Within DFT (r2SCAN), a (11-20) film of YAu₂In (around 9 Å in thickness, indices relative to the ordered structure's axes, outermost Au exchanged for Cu) (remark: doubtful) is found to have an average DOS within approximately ±0.2 eV of the Fermi level of 0.546 states/eV per atom.